[r2SCAN+D3(BJ)] orthorhombic Ba2Sc2O5 [Ima2], neutral copper interstitial, vs. pure elements, 36 atoms/cell: E_form = 3.00 eV
[HSE03] LiYbS2 [R-3m], Te substituting for S, 1 in 14: mean density of states in a window of roughly ±0.4 eV centred on EF = 0.685 states/eV per atom
[DFT-LDA] Ca3YAl8 [P3m1]: mean density of states in a window of roughly ±0.4 eV centred on EF = 0.533 states/eV per atom
[r²SCAN] MgZr2, film with its surfaces parallel to the (10-11) planes, approximately 14 Å thick: work function = 3.74 eV
[r2SCAN+D4] monoclinic Mg2AgInS4 (010) [Cm], film thickness 10.1 Å: electron affinity (EA) = 4.08 eV
[DFT-LDA] triclinic Li2TlMnBr6 (100) [P-1], film thickness 10.4 Å: maximum site-projected spin moment = 3.669 μB
[DFT-LDA] orthorhombic HfPtGe (001) [Pnma], film thickness 7.6 Å: work function = 3.94 eV
[HSE] tetragonal Ba5Hf4S13 [I4/mmm], substitutional calcium on the barium site (site 2 of 3), 1/10 substitution: computed maximum gap around the Fermi energy = 1.395 eV, computed HOMO-LUMO gap = 1.395 eV
[BLYP] rhombohedral Cs3Rb2CuSb2 [R-3m]: bulk modulus = 12 GPa
[HSE] monoclinic In7P4As2Sb [Cm]: computed HOMO-LUMO gap = 0.051 eV
[GGA-PBEsol] Sr2AlNbO6 [Fm-3m], Lu substituting for Sr, 1 in 8: a-axis length = 7.747 Å, avg. dopant–NN distance (12 neighbors) = 2.689 Å, atomic volume change ΔΩ/Ω0 = -0.686 %
[HSE] monoclinic Ba3Ag4Sn2 (010) [C2/m], film thickness 7.2 Å: computed band-gap energy = 0.00 eV
[r²SCAN] tetragonal FePt2Ni [P4/mmm], substitutional iridium on the nickel site, 1/8 substitution: a-axis length = 3.851 Å, c-axis length = 3.683 Å, avg. dopant–NN distance (12 neighbors) = 2.709 Å, atomic volume change ΔΩ/Ω0 = 0.949 %
[GGA-PBEsol] beta-Ge3N4 (0001), film thickness 7.7 Å: E_surf = 2.17 J m-2
[PET-OMAD-S (machine-learned potential)] trigonal Hf6CN2 [P-31m]: bulk modulus = 154 GPa
[GGA-PBEsol] tetragonal Zr4Ti7MnV4 [I4mm]: ΔEf = 0.04 eV atom⁻¹
[HSE] PtSn2 [P21/c], (010) surface, 9.9 Å film: work function = 4.20 eV
[rVV10] Hf3ZrS5Te3 [P3m1], neutral S interstitial, 48-atom cell: mean density of states in a window of roughly ±0.4 eV centred on EF = 0.240 states/eV per atom
[r²SCAN] monoclinic Ca3Mg4Ge4 [C2/m], substitutional zinc on the germanium site (6-fold site), 1/12 substitution: mean density of states in a window of roughly ±0.4 eV centred on EF = 0.222 states/eV per atom
[r²SCAN] tetragonal Co2NiAl [I-4m2], neutral nickel-on-cobalt antisite defect (site 2 of 2), 32-atom simulation cell: mean density of states in a window of roughly ±0.4 eV centred on EF = 0.766 states/eV per atom, spin polarization around the Fermi energy = -59.33 %, total magnetic moment per cell = 24.34 μB, maximum site-projected spin moment = 1.848 μB
[HLE17] monoclinic CdC4N2H4Cl2 [C2/m], substitutional tellurium on the chlorine site, 1/4 substitution: total magnetic moment per cell = 0.997 μB, maximum site-projected spin moment = 0.526 μB
[HISS] V2CSn MAX phase (11-20), film thickness 7.7 Å (remark: doubtful: it includes the strain energy of another functional's geometry): E_surf = 2.00 J m-2
[DFT-LDA] triclinic Hf2Zr2C3 [P-1], neutral zirconium-on-hafnium antisite defect, vs. pure elements, 28 atoms/cell (remark: doubtful: it includes the strain energy of another functional's geometry): E_form = 0.07 eV
[r²SCAN] tetragonal CaNi4Sb2 (100) [P4_2/mnm], film thickness 11.3 Å: work function = 3.86 eV
[SCAN+rVV10] MgScZr, film with its surfaces parallel to the (100) planes, approximately 8 Å thick, with Cd on the outermost Mg sites: mean density of states in a window of roughly ±0.2 eV centred on EF = 0.920 states/eV per atom
[r2SCAN+rVV10] trigonal IrCo4Ag3 (11-20) [P3m1], film thickness 4.0 Å: net spin moment = 1.05 Bohr magnetons per atom
[GGA-PBEsol] trigonal Be2HgZnTe4 (11-20) [P3m1], film thickness 6.3 Å: electron affinity (EA) = 3.84 eV
[HSE] trigonal KAsSeO6 [P312]: computed band-gap energy = 4.97 eV
[HISS] orthorhombic ScIn3GaN5 [Imm2]: computed lowest direct band-gap energy E_dir = 2.061 eV, directional harmonic mean hole mass ⟨1/mh*⟩⁻¹ = 0.719 m_e
[HSE] tetragonal Ba2Pt3CuGe4 [P-4m2], neutral platinum-on-germanium antisite defect (site 2 of 3), vs. pure elements, 30 atoms/cell (remark: doubtful: it includes the strain energy of another functional's geometry): E_form = 0.86 eV
[r²SCAN] trigonal Fe2Rh3Cu [P-3m1]: net spin moment = 1.56 Bohr magnetons per atom
[r²SCAN] cubic LaYAl2 [Fm-3m], neutral yttrium-on-lanthanum antisite defect, 32-atom simulation cell: mean outward displacement of first-shell atoms from the defect site = -0.078 Å, maximum host-atom displacement = 0.078 Å